First-principles data

HSE06 on r2SCAN geometries gives an In atom (bonded to 6 O at 2.08 to 2.47 Å) in amorphous In-Ga-Zn-O (In:Ga:Zn = 2:3:1) (defect-free, quenched sample 3) (remark: such values missed their lab check, which had only other elements; a learned potential made the glass) a QCC C_Q for In-115 of -92 MHz.
PBEsol on HSE06 geometries gives a Zr–S defect pair (Zr(Hf)–S(O)) in baddeleyite-type HfO₂ (charge +1, spin 1/2, on the O site with 3 Hf at a mean 2.08 Å, about C1 symmetry, nucleus: O with 3 Hf at 2.06 to 2.23 Å and 1 S at 2.35 Å, 2.35 Å from the atom with the most spin) (remark: this charge is never the stable one) an isotropic part of the ¹⁷O hyperfine tensor of -34.7 MHz, a ¹⁷O dipolar hyperfine coupling T (A∥ = a_iso + 2T) of -40.1 MHz, a C_Q(¹⁷O) of -2.85 MHz and a net spin within the atom's Voronoi cell of 0.252 electrons.